Simulation summary

Formula, Space group, Case, Theory, Remark, Result
Rh2Co5, "R-3m, rhombohedral", "(11-20) surface, 6.4-Å-thick slab", DFT (r2SCAN), -, γ_surf 2.4 J/m^2
Y5ScAs3Te3, Cm, -, r2SCAN+D3(BJ)-ATM+SOC, doubtful: it includes the strain energy of another functional's geometry, heat of formation -1.7 eV atom⁻¹
AgCuAl, "I4mm, tetragonal", "(100) surface, 4.7-Å-thick slab", DFT (PBEsol), -, γ_surf 1.5 J/m^2
ZrPdIn2, Cmcm, -, WC, -, "near-Fermi-level density of states (DOS, window half-width ≈ 0.2 eV) 0.599 states/eV per atom"
Li2PbS2Se, "Cmc21, orthorhombic", -, PET-OMAD-S (machine-learned potential), -, polycrystalline shear modulus in the Voigt-Reuss-Hill approximation 12.37 GPa; E_VRH 32.53 GPa; largest normal-mode wavenumber at the simulation cell's Brillouin-zone center 383.8 cm⁻¹; ν (Hill average) 0.315; longitudinal wave velocity of the polycrystalline aggregate 3.278 km/s; S-wave velocity of the polycrystalline material 1.704 km/s
IrSbS, "Pca21, orthorhombic", "(010) surface, 6.0-Å-thick slab", DFT (r2SCAN), -, ionization potential 4.9 eV
TaFeGe, "P63mc, hexagonal", -, DFT (r2SCAN), -, average volume per atom 15 Å3/atom
Ti4VIr3, "I4/mmm, tetragonal", -, DFT (r2SCAN), -, a-axis lattice constant 4.355 Å; c 12.37 Å; ρ 11.60 g/cm3; mean NN distance 2.657 Å; shortest interatomic distance 2.646 Å
BaY2SeS2, "C2/m, monoclinic", -, DFT (r2SCAN), -, calculated electronic band gap 0.0 eV
CaLaCo4P4, "P4/mmm, tetragonal", -, rMS-RPBEl, -, "near-Fermi-level density of states (DOS, window half-width ≈ 0.2 eV) 0.513 states/eV per atom; spin polarisation of the electronic states near the Fermi level 18.63 %; maximum spin magnetic moment on a single atom 0.666 μB"
C8N4H24BrCl, P21, -, DFT (LDA), doubtful: it includes the strain energy of another functional's geometry, mixing energy relative to C4N2H12Br and C4N2H12Cl in the P21/c structure 0.381 meV per atom
La2NiCuGe2, P-6m2, -, DFT (PBEsol), -, softest optical mode frequency at q = 0 (negative if unstable) 78.48 cm⁻¹